MS1 gives Hf4AlP in No. 97 (remark: doubtful: it includes the strain energy of another functional's geometry) an E_f of -0.7 eV/atom. r2SCAN+SOC predicts that Sr5Au4Ge in No. 123 (remark: doubtful: it includes the strain energy of another functional's geometry) has an E_f of -0.7 eV/atom. DFT (LDA) gives a sheet of W2ReS5Se in Cm (1 layer) (remark: doubtful: it includes the strain energy of another functional's geometry) an E_f of -0.7 eV/atom. DFT-PBEsol gives La3Au4Sn2 in No. 12 an E_f of -0.8 eV/atom. DFT (LDA) gives AlNbCN in No. 156 (remark: doubtful: it includes the strain energy of another functional's geometry) an E_f of -0.7 eV/atom. DFT-PBEsol predicts that HfZr2PtAu2Al3 in No. 38 has an E_f of -0.8 eV/atom. r2SCAN+D3(BJ) gives Ta3Nb2V2N7 in No. 156 an E_f of -1.3 eV/atom. DFT-HSE06 gives CaBi in No. 194 (remark: doubtful: it includes the strain energy of another functional's geometry) an E_f of -0.9 eV/atom. DFT (LDA) gives Y2Au2Zn2Hg in No. 12 (remark: doubtful: it includes the strain energy of another functional's geometry) an E_f of -0.6 eV/atom. r2SCAN+D4 predicts that La4Cs4Se3STe4 in R3m has an E_f of -1.9 eV/atom. DFT-HSE06 gives BaSr2CaO4 in No. 123 an E_f of -2.7 eV/atom. mBEEF gives Ag12Sn2BiSb in I4/mmm an E_f of 0.0 eV/atom.